Q: What does HSE06 hybrid DFT give for the H_i-O_N associate in sinoite (disilicon dinitride oxide) (charge +1, spin 1/2, about C1 symmetry, nucleus: O with 3 Si at 1.77 to 1.80 Å, part of the defect, 2.9 Å from the atom with the most spin) (remark: this charge is never the stable one)?
A: The ¹⁷O principal hyperfine coupling constant (smallest in magnitude) is 0.67 MHz, the intermediate-magnitude principal value of the ¹⁷O hyperfine tensor is 0.70 MHz, the oxygen-17 hyperfine interaction tensor eigenvalue farthest from zero is -1.54 MHz and the core-polarization contribution to the ¹⁷O isotropic hyperfine coupling constant is 0.30 MHz.